Pd5AuAl6 (space group P2/m, no. 10); MS-PBEl; density of states within about 0.4 eV of the Fermi level: 0.271 states/eV per atom
Co4Hf2Si3Ge (space group Amm2, no. 38); optB88-vdW; density of states within about 0.4 eV of the Fermi level: 0.590 states/eV per atom
NbNiTe5 (space group P2_1/m, no. 11), Zn-on-Ni substitution (Zn_Ni), 1 out of 4; r²SCAN; density of states within about 0.4 eV of the Fermi level: 0.330 states/eV per atom
Ca3Ag7Zn2 (space group C2/m, no. 12), neutral Zn vacancy (V_Zn), 36-atom simulation cell; HSE; density of states within about 0.4 eV of the Fermi level: 0.397 states/eV per atom
In4NP2As (space group Pmm2), neutral H interstitial, 32-atom cell; r²SCAN; density of states within about 0.4 eV of the Fermi level: 0.117 states/eV per atom
L12 Ni3Sn (space group Pm-3m, no. 221), Ta-on-Sn substitution (Ta_Sn), 1 out of 8; GGA-PBEsol; density of states within about 0.4 eV of the Fermi level: 0.608 states/eV per atom
Hf6ZrC3N4 (space group C2/m), neutral C interstitial, 42-atom cell; HSE; density of states within about 0.4 eV of the Fermi level: 0.205 states/eV per atom
Y6AlTe2 (space group P-62m), neutral Te-on-Y antisite (11-fold site), 27-atom cell; r²SCAN; density of states within about 0.4 eV of the Fermi level: 0.935 states/eV per atom
epsilon-dititanium nitride (space group P4_2/mnm, no. 136); HSE; density of states within about 0.4 eV of the Fermi level: 0.350 states/eV per atom
Nb2MoVS8 (space group Pmm2, no. 25), As-on-S substitution (As_S) (next to 1 Mo and 2 Nb), x_As = 12.5%; MGGAC; density of states within about 0.4 eV of the Fermi level: 0.402 states/eV per atom; spin polarisation near the Fermi level: -18.85 %; net spin moment of the cell: 2.105 μB; largest spin moment on one atom: 1.366 μB
HfWTi3C5 (space group R3m, no. 160), neutral Ti vacancy (V_Ti) (site 3 of 3), 40-atom simulation cell; r²SCAN; density of states within about 0.4 eV of the Fermi level: 0.300 states/eV per atom
Ta3Si5C8 (space group Pm, no. 6), Ga-on-Si substitution (Ga_Si) (site 4 of 5), 1 out of 10; HSEsol; density of states within about 0.4 eV of the Fermi level: 0.280 states/eV per atom
1T-silicon ditelluride; r2SCAN+D3(BJ); density of states within about 0.4 eV of the Fermi level: 0.397 states/eV per atom
WMo2VTe8 (space group Pmm2), neutral Te vacancy (site 3 of 4), 24-atom cell; TASK (remark: doubtful: the cell, or its vacuum, may be too small for this result); density of states within about 0.4 eV of the Fermi level: 0.262 states/eV per atom; spin polarisation near the Fermi level: 14.28 %; net spin moment of the cell: 1.455 μB; largest spin moment on one atom: 2.152 μB
WPd12 (space group Im-3, no. 204), Zn-on-Pd substitution (Zn_Pd), 1 out of 24; HSEsol; density of states within about 0.4 eV of the Fermi level: 0.566 states/eV per atom
Ba2MgPtO6 (space group Fm-3m, no. 225), Sn-on-Mg substitution (Sn_Mg), 1 out of 4; GGA-PBEsol; density of states within about 0.4 eV of the Fermi level: 0.582 states/eV per atom
ZrTa7C4 (space group P3m1, no. 156); GGA-PBEsol; density of states within about 0.4 eV of the Fermi level: 0.448 states/eV per atom; highest zone-centre vibration of the computed cell: 677.7 cm⁻¹
PdAu2Ag5 (space group Pbam, no. 55), Ni-on-Ag substitution (Ni_Ag) (site 1 of 3), x_Ni = 5%; HSE; density of states within about 0.4 eV of the Fermi level: 0.247 states/eV per atom
SrAg2Al3 (space group P6/mmm, no. 191), Cu-on-Ag substitution (Cu_Ag), 1 out of 12; r2SCAN+SOC; density of states within about 0.4 eV of the Fermi level: 0.262 states/eV per atom
AlGa (space group Amm2, no. 38), Cd-on-Al substitution (Cd_Al) (next to 8 Al and 2 Ga), 1 out of 15; GGA-PBEsol; density of states within about 0.4 eV of the Fermi level: 0.375 states/eV per atom
AlB2-type scandium diboride (space group P6/mmm, no. 191), Sr-on-Sc substitution (Sr_Sc), x_Sr = 25%; GGA-PBEsol; density of states within about 0.4 eV of the Fermi level: 0.361 states/eV per atom
Pt5SnP (space group P4/mmm, no. 123), Ir-on-Pt substitution (Ir_Pt) (11-fold site), 1 out of 20; MS-PBEl; density of states within about 0.4 eV of the Fermi level: 0.324 states/eV per atom
Si3C (space group P-1, no. 2), P-on-Si substitution (P_Si) (site 5 of 6), 1 out of 24; r²SCAN; density of states within about 0.4 eV of the Fermi level: 0.135 states/eV per atom
La2Pd5Zn2 (space group P4/mmm, no. 123), Ba-on-La substitution (Ba_La) (16-fold site), 1 out of 8; HSE; density of states within about 0.4 eV of the Fermi level: 0.352 states/eV per atom
V5Ga2C3 (space group R-3m, no. 166), neutral vanadium antisite on the Ga site, 40-atom simulation cell; BEEF-vdW; density of states within about 0.4 eV of the Fermi level: 0.602 states/eV per atom
HfV6P4 (space group P-6m2, no. 187); GGA-PBEsol; density of states within about 0.4 eV of the Fermi level: 0.847 states/eV per atom
Y3Ir7Ni2 (space group C2/m, no. 12); r²SCAN; density of states within about 0.4 eV of the Fermi level: 0.766 states/eV per atom
hexagonal Laves phase Be2W, neutral W antisite on the Be site (W_Be) (site 2 of 2), 36-atom simulation cell; HSE; density of states within about 0.4 eV of the Fermi level: 0.231 states/eV per atom
Mg3Ni2Ga (space group Fd-3m, no. 227), neutral interstitial C atom (C_i), 24-atom simulation cell; GGA-PBEsol; density of states within about 0.4 eV of the Fermi level: 0.435 states/eV per atom
Pt5SSe5Te4 (space group P3m1, no. 156), As-on-Se substitution (As_Se) (site 4 of 5), 1 out of 15; r2SCAN+D3(BJ)-ATM; density of states within about 0.4 eV of the Fermi level: 0.305 states/eV per atom
Pt3Al (space group Pm-3m, no. 221), Rh-on-Al substitution (Rh_Al), 1 out of 8; GGA-PBEsol; density of states within about 0.4 eV of the Fermi level: 0.784 states/eV per atom
La5Cu2Bi (space group I4/mcm), Ca substituting for La (12-fold site), 1 in 20; GGA-PBEsol (remark: doubtful: the cells may differ in a second way, such as a distortion that only some of them made, so their differences needn't come from the stated change); density of states within about 0.4 eV of the Fermi level: 1.186 states/eV per atom